Calculations on LaFe2SbAs in Cmcm with GGA-PBEsol yield a density of states within about 0.2 eV of the Fermi energy of 0.953 states/eV per atom, a spin polarisation in the vicinity of the Fermi level of -49.11 % and a maximum spin magnetic moment on a single atom of 1.830 Bohr magnetons.
With HSE, we obtain for L12 MnPt$_{3}$ a density of states within about 0.2 eV of the Fermi energy of 0.455 states/eV per atom, a spin polarisation in the vicinity of the Fermi level of 17.17 % and a maximum spin magnetic moment on a single atom of 4.272 Bohr magnetons. In experiments on it, the ordered moment is 3.6 μB (Cu3Au type, for Mn, 77 K, atomically ordered).
With rev-vdW-DF2, we obtain for NbNi3 in Pm-3n a density of states within about 0.2 eV of the Fermi energy of 0.924 states/eV per atom.
With TM, we obtain for HfZr$_{2}$CN$_{2}$ in Imm2 a density of states within about 0.2 eV of the Fermi energy of 0.279 states/eV per atom.
Calculations on SrSnP in P4/nmm with r²SCAN yield a density of states within about 0.2 eV of the Fermi energy of 0.263 states/eV per atom, an orientationally averaged unscreened plasma frequency of 4.109 eV, an unscreened plasma energy in the basal plane of 4.869 eV, a free-carrier plasma energy in the c direction of 1.801 eV, a ρ × λ (directional average) of 26.52 10⁻¹⁶ Ω m² and a ρ$_{0λ}$ within the basal plane of 19.73 10⁻¹⁶ Ω m².
With HSE, we obtain for Nb3Cu2 in I4/mmm (at 4 GPa) a density of states within about 0.2 eV of the Fermi energy of 0.459 states/eV per atom.
Calculations on TiSnS$_{2}$Se$_{2}$ in Pm (at 6 GPa) with OFR2 yield a density of states within about 0.2 eV of the Fermi energy of 0.228 states/eV per atom.
Calculations on Y$_{3}$Co$_{2}$Ga in P4/mmm (-2.25% isotropic strain within the (001) plane) with r2SCAN+SOC yield a density of states within about 0.2 eV of the Fermi energy of 0.504 states/eV per atom, a maximum spin magnetic moment on a single atom of 1.448 Bohr magnetons and a maximum absolute m$_{orb}$ over all atomic sites of 0.053 Bohr magnetons.